First-principles data

H atom elimination from GaH(OH)2 upon gas-phase electron capture to leave the Ga(OH)2⁻ anion by ωB97M-V//ωB97X-D3(BJ) (remark: not checked against measurements) => thermochemical threshold at 0 K 1.28 eV
the gas-phase dissociative electron attachment e⁻ + GeMe(OH)3 → GeMe(OH)2⁻ + OH by ωB97M-V//ωB97X-D3(BJ) (remark: not checked against measurements) => thermochemical threshold at 0 K 2.65 eV